Simulation summary

Within r2SCAN+U, HoCdMnScO6 in P-1 is found to have a V/N of 11 Å³/atom.
Within r2SCAN+rVV10, Ag2InSbO6 in P1 is found to have a V/N of 13 Å³/atom.
Within r²SCAN, ZrTiO4 in C2/c is found to have a V/N of 11 Å³/atom.
Within r²SCAN, Zr5B4 in P-6m2 is found to have a V/N of 15 Å³/atom.
Within r²SCAN, Ti3RuIr in I4mm is found to have a V/N of 15 Å³/atom.
Mn2TiWO6 in P1 was studied in HSE06, where its V/N equals 11 Å³/atom.
Within r²SCAN, TaGaC in I4/mmm is found to have a V/N of 14 Å³/atom.
Within r²SCAN, CoAg6Sn in R-3m is found to have a V/N of 17 Å³/atom.
Within r2SCAN+rVV10, Sn2O4Se in P21 is found to have a V/N of 15 Å³/atom.
FeNi2 in Immm was studied in r²SCAN, where its V/N equals 11 Å³/atom.
K9Ti9SbTe17 in P3m1 was studied in r²SCAN, where its V/N equals 30 Å³/atom.
Within r2SCAN+rVV10, Rh2WO7 in Pmm2 is found to have a V/N of 12 Å³/atom.